Simulation summary

tetragonal TaAgCu (P4/nmm, no. 129), -1.5% uniaxial strain along [100] by r2SCAN => lattice constant c 12.26 Å, density 12.46 g/cm³, mean distance to the nearest neighbour 2.738 Å, shortest distance from Ta to its first shell of neighbours 2.743 Å, longest distance from Ta to its first shell of neighbours 3.016 Å, mean transverse strain 0.496 %
triclinic C5H9Br4Hg2NO2 (P1, no. 1) by HSE06+D3 => calculated band gap 4.1 eV
rhombohedral Hf4Ru2NiGa (R-3m, no. 166) by r2SCAN (remark: doubtful) => volume 17 Å³/atom
triclinic WSeBr2I2 (P1, no. 1) by HSE06 => calculated smallest direct gap 1.348 eV